Computed values

According to CCSD(T)//ωB97X-D3(BJ), the gas-phase dissociative electron attachment e⁻ + GaMe2Et → GaMeEt + CH3⁻ (remark: not checked against measurements) has a thermochemical threshold energy at 0 K of 3.20 eV.
At the CCSD(T)//ωB97X-D3(BJ) level, the gas-phase ion-pair formation e⁻ + SbH2Et → SbH2⁻ + C2H5⁺ + e⁻ (remark: not checked against measurements) shows a thermochemical threshold energy at 0 K of 9.00 eV.
According to B2GP-PLYP-D3(BJ)//ωB97X-D3(BJ), the gas-phase ion-pair formation e⁻ + BMe(NH2)2 → B(NH2)2⁺ + CH3⁻ + e⁻ (remark: not checked against measurements) has a thermochemical threshold energy at 0 K of 10.21 eV.
At the r2SCAN-D4//ωB97X-D3(BJ) level, the gas-phase dissociative electron attachment e⁻ + WO2(OH)(OtBu) → WO2(OtBu)⁻ + OH (remark: not checked against measurements) shows a thermochemical threshold energy at 0 K of 3.30 eV.
According to B2GP-PLYP-D3(BJ)//ωB97X-D3(BJ), the gas-phase dissociative ionization e⁻ + AsPhCl2 → AsCl2 + Ph⁺ + 2 e⁻ (remark: not checked against measurements) has a thermochemical threshold energy at 0 K of 11.34 eV.
At the r2SCAN-D4//ωB97X-D3(BJ) level, the gas-phase dissociative ionization e⁻ + SnMe3(NMe2) → SnMe3⁺ + NMe2 + 2 e⁻ (remark: not checked against measurements) shows a thermochemical threshold energy at 0 K of 8.82 eV.
At the r2SCAN-D4//ωB97X-D3(BJ) level, the gas-phase ion-pair formation e⁻ + BuPO3H2 → CH3CH2CH2CH2PO2OH⁺ (rearranged) + H⁻ + e⁻ (parent molecule: butylphosphonic acid) (remark: not checked against measurements) shows a thermochemical threshold energy at 0 K of 11.42 eV.
According to CCSD(T)//ωB97X-D3(BJ), the gas-phase dissociative electron attachment e⁻ + AlMe2(OiPr) → AlMe2 + OiPr⁻ (remark: not checked against measurements) has a thermochemical threshold energy at 0 K of 3.36 eV.
At the PBE0-D3(BJ)//ωB97X-D3(BJ) level, neutral loss of SH on electron ionization of gaseous BBr₂(SH) (products: BBr₂⁺ + SH + 2 e⁻) (remark: not checked against measurements) shows a thermochemical threshold energy at 0 K of 11.61 eV.
According to B2GP-PLYP-D3(BJ)//ωB97X-D3(BJ), the production of OH⁻ plus GeCl(OH) by dissociative attachment of a free electron to vapor-phase GeCl(OH)₂ (remark: not checked against measurements) has a thermochemical threshold energy at 0 K of 0.35 eV.
According to r2SCAN-D4//ωB97X-D3(BJ), the gas-phase ion-pair formation e⁻ + InCl3(PH3) → InCl2(PH3)⁺ + Cl⁻ + e⁻ (remark: not checked against measurements) has a thermochemical threshold energy at 0 K of 7.36 eV.
At the PBE0-D3(BJ)//ωB97X-D3(BJ) level, the gas-phase EI fragmentation pathway PH₂(CF₃) + e⁻ → PH(CF₃) + H⁺ + 2e⁻ (remark: not checked against measurements) shows a thermochemical threshold energy at 0 K of 17.01 eV.
According to ωB97M-V//ωB97X-D3(BJ), electron-attachment-induced dissociation of gaseous LuI into I⁻ and a neutral lutetium atom (remark: not checked against measurements; an atom's spin-orbit lowering may be too small) has a thermochemical threshold energy at 0 K of 1.01 eV.
At the B2GP-PLYP-D3(BJ)//ωB97X-D3(BJ) level, the gas-phase dissociative ionization e⁻ + Sn(iPr)(NMe2)3 → Sn(NMe2)3 + iPr⁺ + 2 e⁻ (remark: not checked against measurements) shows a thermochemical threshold energy at 0 K of 9.66 eV.
At the r2SCAN-D4//ωB97X-D3(BJ) level, neutral loss of NCO on electron ionization of gaseous SnCl₃(NCO) (products: SnCl₃⁺ + NCO + 2 e⁻) (remark: not checked against measurements) shows a thermochemical threshold energy at 0 K of 12.07 eV.
At the r2SCAN-D4//ωB97X-D3(BJ) level, the gas-phase dissociative electron attachment e⁻ + tBuCOOH → (CH3)3CCO2 + H⁻ (parent molecule: pivalic acid) (remark: not checked against measurements) shows a thermochemical threshold energy at 0 K of 3.54 eV.
At the B2GP-PLYP-D3(BJ)//ωB97X-D3(BJ) level, the gas-phase dissociative electron attachment e⁻ + AcOnBu → CH3CH2CH2CH2O + CH3CO⁻ (parent molecule: butyl acetate) (remark: not checked against measurements) shows a thermochemical threshold energy at 0 K of 3.88 eV.
According to r2SCAN-D4//ωB97X-D3(BJ), the gas-phase DEA reaction SiFBrI₂ + e⁻ → SiBrI₂ + F⁻ (remark: not checked against measurements) has a thermochemical threshold energy at 0 K of 2.77 eV.
At the ωB97M-V//ωB97X-D3(BJ) level, the gas-phase ion-pair formation e⁻ + RuCp(CO) → RuCp⁻ + CO⁺ + e⁻ (remark: not checked against measurements; a ground state's spin is unsure) shows a thermochemical threshold energy at 0 K of 15.88 eV.
At the r2SCAN-D4//ωB97X-D3(BJ) level, the gas-phase dissociative ionization e⁻ + GeMeF2 → GeF2 + CH3⁺ + 2 e⁻ (remark: not checked against measurements) shows a thermochemical threshold energy at 0 K of 11.17 eV.
According to PBE0-D3(BJ)//ωB97X-D3(BJ), the gas-phase DEA channel SeBr(NH₂) + e⁻ → SeBr⁻ + NH₂ (remark: not checked against measurements) has a thermochemical threshold energy at 0 K of 0.16 eV.
According to ωB97M-V//ωB97X-D3(BJ), the gas-phase EI fragmentation pathway SiH₃(NC₄H₈) + e⁻ → SiH₂(NC₄H₈) + H⁺ + 2e⁻ (ligand: pyrrolidino) (remark: not checked against measurements) has a thermochemical threshold energy at 0 K of 17.24 eV.
According to B2GP-PLYP-D3(BJ)//ωB97X-D3(BJ), the gas-phase dissociative electron attachment e⁻ + W(iPr)Cl5 → W(iPr)Cl4 + Cl⁻ (remark: not checked against measurements) has a thermochemical threshold energy at 0 K of -1.40 eV.
According to CCSD(T)//ωB97X-D3(BJ), dissociative ionization of gaseous ScS by electron impact to give Sc + S⁺ + 2 e⁻ (remark: not checked against measurements) has a thermochemical threshold energy at 0 K of 15.04 eV.